Simulation summary

transition-state theory on ωB97M-V//r²SCAN+rVV10 gives the reaction C7H5O2* + H* → PhCOOH at a full inhibitor layer of benzoic acid (bound by PhCOOH + NH2* → C7H5O2* + NH3; 4.3 per nm²) on amorphous Si$_3$N$_4$ with 4.3×10¹⁴ cm⁻² NH$_2$ and 4.3×10¹⁴ cm⁻² NH (1.16 nm² cell) (remark: r2SCAN+rVV10 missed its lab check on layers' densities and losses; its edge-sharing tetrahedra may be unusually reactive; one patch of a glass that a learned potential made; other bonds change too; the slab has a lower form) a Arrhenius activation energy of desorption of the gaseous product (250 °C) of 1.14 eV and a log10 of the rate constant of desorption of the gaseous product in s⁻¹ (250 °C) of 7.0.